Computed values

Calculations on a W atom (bonded to 6 F, and to Ge of the surface) of intact adsorbed WF6 on Ge(100)-p(2×2) (clean, buckled dimers) (surface coverage 0.78 nm⁻²) with r²SCAN+rVV10 (remark: partly dissociated, with a bond stretched by over 18%) yield a min. W-F bond distance of 1.85 Å, a longest W–F bond length of 2.24 Å, a W–Ge bond length to the surface of 2.71 Å and a height h above the top non-H atom of the adsorbate-free slab of 2.2 Å.